ZnO2 (space group Pa-3), Re substituting for Zn, 1 in 8 by BLYP => total spin magnetic moment of the cell 7 μ_B, maximum local spin moment 0.606 μ_B
Cd5HgSeTe5 (space group P3m1), Sb substituting for Hg, 1 in 4 by GGA-PBEsol (remark: doubtful: the moment doesn't fit the electron count, so bands are partly filled on this k-mesh) => total spin magnetic moment of the cell 0.556 μ_B, maximum local spin moment 0.188 μ_B
chalcopyrite AgGaTe2, Rh dopant on an Ag site, 1 in every 8 substituted by revPBE0 (remark: doubtful) => total spin magnetic moment of the cell 1.999 μ_B, maximum local spin moment 1.193 μ_B
MgVO3 (space group Cmcm, orthorhombic), In dopant on a vanadium site, 1 in every 6 substituted by GGA-PBEsol => total spin magnetic moment of the cell 4 μ_B, maximum local spin moment 0.669 μ_B
D019 MoCo3 (space group P63/mmc) by r2SCAN+rVV10 => total spin magnetic moment of the cell 11.56 μ_B, maximum local spin moment 0.819 μ_B
AlSb, W dopant on an Al site, 1 in every 27 substituted by GGA-PBEsol (remark: doubtful: the moment doesn't fit the electron count, so bands are partly filled on this k-mesh) => total spin magnetic moment of the cell 2.75 μ_B, maximum local spin moment 1.583 μ_B
Ca2Mn2O2SSe (space group P1), Al substituting for Mn (9-fold site), 1 in 8 by r2SCAN meta-GGA => total spin magnetic moment of the cell 4 μ_B, maximum local spin moment 4.020 μ_B
BaMnS2O8 (space group P321, trigonal), neutral vacant O site (4-fold site), 36 atoms/cell by LDA+U => total spin magnetic moment of the cell 15 μ_B, maximum local spin moment 4.642 μ_B
ilmenite-type ZnGeO3, Mn dopant on a Zn site, 1 in every 8 substituted by PBEsol+U => total spin magnetic moment of the cell 5.001 μ_B, maximum local spin moment 4.599 μ_B
ordered Mg0.75Zn0.25O (space group P-43m, cubic), P dopant on an O site, 1 in every 16 substituted by r2SCAN meta-GGA => total spin magnetic moment of the cell 0.999 μ_B, maximum local spin moment 0.333 μ_B
chalcopyrite CdSiAs2 (space group I-42d), Mn substituting for Si, 10% Mn by GGA-PBEsol => total spin magnetic moment of the cell 3 μ_B, maximum local spin moment 2.999 μ_B
Al7As2Sb5 (space group P1, triclinic), neutral vacant Sb site (site 4 of 5), 42 atoms/cell by r2SCAN+D3(BJ)-ATM (remark: doubtful: the moment doesn't fit the electron count, so bands are partly filled on this k-mesh) => total spin magnetic moment of the cell 0.778 μ_B, maximum local spin moment 0.111 μ_B
GaS (space group R-3m, rhombohedral), Li dopant on a S site, 1 in every 14 substituted by BLYP+D3(BJ) (remark: doubtful: the moment doesn't fit the electron count, so bands are partly filled on this k-mesh) => total spin magnetic moment of the cell 0.729 μ_B, maximum local spin moment 0.105 μ_B
GeSb2Te4 (space group R3m, rhombohedral), Pd dopant on a Sb site (site 2 of 2), 1 in every 8 substituted by r2SCAN+rVV10 (remark: doubtful: the moment doesn't fit the electron count, so bands are partly filled on this k-mesh) => total spin magnetic moment of the cell 1.222 μ_B, maximum local spin moment 0.417 μ_B
Zn2NBr (space group Pna2_1, orthorhombic), C dopant on a N site, 1 in every 8 substituted by HLE17 => total spin magnetic moment of the cell 0.995 μ_B, maximum local spin moment 0.434 μ_B
pyrite-type GeN2 (space group Pa-3, cubic), Ta dopant on a Ge site, 1 in every 8 substituted by r2SCAN meta-GGA => total spin magnetic moment of the cell 1 μ_B
Co2In3 (space group P-3m1), neutral In interstitial, 30-atom cell by r2SCAN meta-GGA (remark: doubtful) => total spin magnetic moment of the cell 11.75 μ_B
monoclinic wolframite ScNbO4, Ga dopant on a Nb site, 1 in every 4 substituted by PBEsol+SOC => total spin magnetic moment of the cell 2 μ_B, maximum local spin moment 0.538 μ_B, largest orbital moment magnitude on any atom 0.004 μ_B
Hf3GeO8 (space group I-42m, tetragonal), Lu dopant on a Hf site (8-fold site), 1 in every 12 substituted by rVV10 (remark: doubtful: the moment doesn't fit the electron count, so bands are partly filled on this k-mesh) => total spin magnetic moment of the cell 0.547 μ_B, maximum local spin moment 0.028 μ_B
Zn3GeTe2F6 (space group C2, monoclinic), Bi dopant on a Te site, doped with 12.5% bismuth by r2SCAN meta-GGA => total spin magnetic moment of the cell 1 μ_B, maximum local spin moment 0.275 μ_B
half-Heusler TiRhSb, Sc dopant on a Ti site, 1 in every 8 substituted by TASK (remark: doubtful) => total spin magnetic moment of the cell 0.410 μ_B, maximum local spin moment 0.064 μ_B
NpIn3 (space group Pm-3m, cubic), Y dopant on a Np site, 1 in every 8 substituted by CAM-B3LYP => total spin magnetic moment of the cell 4 μ_B, maximum local spin moment 3.891 μ_B
Ta2MnSe4 (space group P-1, triclinic), Fe dopant on a Mn site, 1 in every 4 substituted by HSE06 hybrid DFT => total spin magnetic moment of the cell 1.01 μ_B, maximum local spin moment 4.353 μ_B
ZnCrAlS4 (space group Imma, orthorhombic), Pb dopant on an Al site, 1 in every 4 substituted by DFT-LDA => total spin magnetic moment of the cell 11.05 μ_B, maximum local spin moment 2.727 μ_B